First-principles data

Within LDA, a neutral missing sulfur atom (site 1 of 2) in TeS (P2₁2₁2₁, orthorhombic) (32-site supercell, μ_S at the S-rich limit) (remark: doubtful: it includes the strain energy of another functional's geometry) is found to have an E_form of 0.8 eV. Within HSE06+D3(BJ), a neutral missing chlorine atom in Ag₂RhCl₆ (R3̄, rhombohedral) (36-atom supercell, elemental reference states) (remark: doubtful: it includes the strain energy of another functional's geometry) is found to have an E_form of 0.7 eV. Within HSE06, a neutral missing carbon atom in CoCN₂ (P6₃/mmc, hexagonal) (32-atom supercell, elemental reference states) (remark: doubtful: it includes the strain energy of another functional's geometry) is found to have an E_form of 1.6 eV. Within PBEsol+D3, a neutral missing tellurium atom (site 1 of 2) in ordered In₀.₇₅Ga₀.₂₅Te₀.₅Se₀.₅ (R3m, rhombohedral) (32-atom supercell, elemental reference states) (remark: doubtful: it includes the strain energy of another functional's geometry) is found to have an E_form of 1.8 eV. Within PET-MAD-S 1.6 (machine-learned potential), a neutral missing lead atom (next to 5 Se and 1 Te) in Pb₃SnSe₃Te (Amm2, orthorhombic) (32-atom supercell, elemental reference states) is found to have an E_form of 1.1 eV. A neutral missing barium atom (4-fold site) in Ba₅SbP₂ (Fmmm, orthorhombic) (32-atom supercell, elemental reference states) was studied in r2SCAN, where its E_form equals 0.7 eV. Within r2SCAN, a neutral cobalt-on-nickel antisite defect (13-fold site) in Ti₃Co₄Ni₂Al₃ (P4mm, tetragonal) (48-atom supercell, elemental reference states) (remark: doubtful) is found to have an E_form of -0.2 eV. A neutral N interstitial in La2RuIrP2O2 (P-4m2) (32-atom cell, from the pure elements) was studied in r2SCAN, where its E_form equals 0.3 eV. Within r2SCAN+SOC, a neutral Y vacancy in Mg3Y3PtCuZn (P3) (27-atom cell, from the pure elements) (remark: doubtful: it includes the strain energy of another functional's geometry) is found to have an E_form of 3.0 eV. A neutral B interstitial in Ca3Mg2Ag (C2/m) (36-atom cell, from the pure elements) was studied in SevenNet-0 (machine-learned potential), where its E_form equals 1.3 eV. A neutral Mg vacancy (site 1 of 2) in Mg2PtGaO6 (R3) (40-atom cell, from the pure elements) was studied in HSE06 (remark: doubtful: it includes the strain energy of another functional's geometry), where its E_form equals 9.0 eV. Within HSE06, a neutral zinc-on-copper antisite defect (site 1 of 2) in PtCu₆Zn (P4/mmm, tetragonal) (32-atom supercell, elemental reference states) (remark: doubtful: it includes the strain energy of another functional's geometry) is found to have an E_form of -0.3 eV. Within HSE06, a neutral Si-on-Sc antisite in ScMnRuSi2 (I-4m2) (25-atom cell, from the pure elements) (remark: doubtful: it includes the strain energy of another functional's geometry) is found to have an E_form of 4.7 eV. A neutral missing selenium atom (next to 2 Au) in SrAuBiSe₃ (P2₁/m, monoclinic) (24-atom supercell, elemental reference states) was studied in r2SCAN (remark: doubtful: it includes the strain energy of another functional's geometry), where its E_form equals 1.3 eV. Within rev-vdW-DF2, a neutral sulfur-on-hafnium antisite defect in ordered Hf₀.₅Zr₀.₅S₁.₅Te₀.₅ (P3̄m1, trigonal) (36-atom supercell, elemental reference states) (remark: doubtful: it includes the strain energy of another functional's geometry) is found to have an E_form of 6.5 eV. Within r2SCAN, a neutral missing zinc atom (next to 4 Te) in CdZn₂STe₂ (P3m1, trigonal) (24-atom supercell, elemental reference states) (remark: doubtful) is found to have an E_form of 2.6 eV. Within HSE06, a neutral zinc-on-magnesium antisite defect (site 1 of 2) in Mg₂Zn₄SSe₅ (P3m1, trigonal) (48-atom supercell, elemental reference states) (remark: doubtful: it includes the strain energy of another functional's geometry) is found to have an E_form of 1.0 eV. Within PBEsol, a neutral Ni vacancy in MoNiB2 (P21/m) (32-atom cell, from the pure elements) is found to have an E_form of 1.7 eV. Within PBEsol, a neutral missing oxygen atom (site 2 of 7) in Na₂S₂O₇ (P1̄, triclinic) (44-atom supercell, elemental reference states) is found to have an E_form of 2.5 eV. A neutral Sn vacancy in Zr5Sn3Si (P63/mcm) (36-atom cell, from the pure elements) was studied in PBEsol, where its E_form equals 4.1 eV. A neutral missing palladium atom (site 4 of 4) in ZrPd₉Sb₂ (P4/mmm, tetragonal) (24-atom supercell, elemental reference states) was studied in PBEsol, where its E_form equals 1.7 eV. A neutral sulfur interstitial in ordered Mg₀.₃₇₅Zn₀.₆₂₅S (P3m1, trigonal) (48-atom supercell, elemental reference states) was studied in r2SCAN+rVV10, where its E_form equals 1.6 eV. Within r2SCAN+SOC, a neutral missing niobium atom in Ta₃Nb₂VC₆ (C2/m, monoclinic) (36-atom supercell, elemental reference states) is found to have an E_form of 4.0 eV. Within r2SCAN, a neutral yttrium-on-indium antisite defect (site 3 of 3) in Y₂AuIn₈ (Cmmm, orthorhombic) (33-atom supercell, elemental reference states) is found to have an E_form of -0.5 eV. A neutral interstitial oxygen atom in TiNiAl₂ (P3m1, trigonal) (36-atom supercell, elemental reference states) was studied in r2SCAN, where its E_form equals -3.2 eV. Within MS-B86bl, a neutral tungsten-on-aluminum antisite defect in W₂Mo₃AlN₆ (P3m1, trigonal) (48-atom supercell, elemental reference states) (remark: doubtful: it includes the strain energy of another functional's geometry) is found to have an E_form of 2.8 eV. Within MACE-MPA-0 (machine-learned potential), a neutral interstitial oxygen atom in Ga₅AlSb₆ (Pmm2, orthorhombic) (24-atom supercell, elemental reference states) is found to have an E_form of -2.1 eV. Within r2SCAN+D3(BJ), a neutral interstitial copper atom in Ga₂Al₄N₃P₃ (P3m1, trigonal) (48-atom supercell, elemental reference states) (remark: doubtful) is found to have an E_form of 2.2 eV. Within PET-OMAD-S (machine-learned potential), a neutral missing yttrium atom (next to 1 P, 2 Pt and 3 Se) in Y₈Pt₃PSe₄ (R3̄m, rhombohedral) (32-atom supercell, elemental reference states) is found to have an E_form of 3.2 eV. A neutral iridium-on-tungsten antisite defect (site 3 of 5) in W₅MoIr₅Cu (Pm, monoclinic) (24-atom supercell, elemental reference states) was studied in PBEsol, where its E_form equals -0.1 eV. Within r2SCAN+SOC, a neutral platinum interstitial in Pt₃In₄ (R3̄m, rhombohedral) (28-site supercell, μ_In at the In-rich limit) (remark: doubtful: it includes the strain energy of another functional's geometry) is found to have an E_form of 1.2 eV. Within r2SCAN-L, a neutral La vacancy (12-fold site) in La3Al4Si6 (P-3m1) (52-atom cell, from the pure elements) (remark: doubtful: it includes the strain energy of another functional's geometry) is found to have an E_form of 3.8 eV.